First-principles data

Sc2TeSe2 (Immm)
functional: r²SCAN's bands fitted to HSE06's (with spin-orbit coupling)
SOC-included HSE06 gap of the input bands: 0.89 eV

Mo4SiO8 (F-43m), (100) surface
functional: r²SCAN
specific surface energy: 0.7 J/m^2